DFT results

Within hybrid DFT (HSE06), TiNb2Ge in Cmcm is found to have a formation energy of -0.33 eV/atom.
Within RPA@r2SCAN, Ti2Ir2SiGe in P-6m2 is found to have a formation energy of -0.78 eV/atom.
RuOs2Pd4 in C2/m was studied in DFT (LDA) (remark: doubtful: it includes the strain energy of another functional's geometry), where its formation energy equals 0.16 eV/atom.
Within SOGGA, Co2Pd3Ni2 in R3m (remark: doubtful: it includes the strain energy of another functional's geometry) is found to have a formation energy of 0.09 eV/atom.
Within DFT (PBEsol), CaZrSiGeO7 in P1 is found to have a formation energy of -2.81 eV/atom.
Within r2SCAN+SOC, PdV2S2Se4 in C2/m (remark: doubtful: it includes the strain energy of another functional's geometry) is found to have a formation energy of -0.67 eV/atom.
Within DFT (LDA), Ca3Ag2F8 in P2/m (remark: doubtful: it includes the strain energy of another functional's geometry) is found to have a formation energy of -3.04 eV/atom.
Within r2SCAN+rVV10+SOC, PtAu4Cu5 in P4/mmm (remark: doubtful: it includes the strain energy of another functional's geometry) is found to have a formation energy of -0.09 eV/atom.
AgHg2InSe3S in Cm was studied in DFT (PBEsol), where its formation energy equals -0.29 eV/atom.
Within DFT (PBEsol), RuCo2Al3 in P4/mmm is found to have a formation energy of -0.62 eV/atom.
Within rMS-RPBEl, Sn7GeS2Se4Te2 in I4mm (remark: doubtful: it includes the strain energy of another functional's geometry) is found to have a formation energy of -0.22 eV/atom.
Within OFR2, Nb2Ir2In in P4/mbm (remark: doubtful: it includes the strain energy of another functional's geometry) is found to have a formation energy of -0.44 eV/atom.
Within hybrid DFT (HSE06), LaTeSe2O in P4/nmm (remark: doubtful: it includes the strain energy of another functional's geometry) is found to have a formation energy of -1.66 eV/atom.
Ca4BiTe2Br in Cccm was studied in PET-MAD-S 1.6+D3(BJ) (machine-learned potential), where its formation energy equals -1.77 eV/atom.
Within DFT (r2SCAN), AgNi3PdSn in R3m is found to have a formation energy of 0.06 eV/atom.
ordered Ta0.875Nb0.125C in R-3m was studied in hybrid DFT (HSE06), where its formation energy equals -0.74 eV/atom.